[PBEsol] CuLiO4 in Amm2, #38, lattice parameters set to AgCuO4 values: nearest-neighbor distance averaged over all atoms = 2.025 Å, mean distance between the lithium site and the 6 closest atoms = 2.248 Å
[LDA] ordered Sr0.5Ca0.5MgH4 in P-3m1, #164: electron band mass = 0.53 mₑ